tetragonal Sr4Cd4SbAs3F4 (P4mm, no. 99) by r2SCAN+rVV10 → energy above competing phases 23 meV/atom
KY3ThCoNi2C9 (Pmn21) by r2SCAN meta-GGA → energy above competing phases 67 meV/atom, cohesive energy 6.29 eV/atom, states at Fermi level 0.24 per eV per atom
tetragonal Hf4Os3Zn (P4/mmm, no. 123) by r2SCAN meta-GGA → energy above competing phases 2 meV/atom, states at Fermi level 0.16 per eV per atom
tetragonal Hf2OsZn (P4/mmm, no. 123) by r2SCAN meta-GGA → energy above competing phases -1 meV/atom, states at Fermi level 0.13 per eV per atom
tetragonal NaSc26Bi13 (I4/mmm, no. 139) by r2SCAN+rVV10 (remark: with spin-orbit coupling) → energy above competing phases 41 meV/atom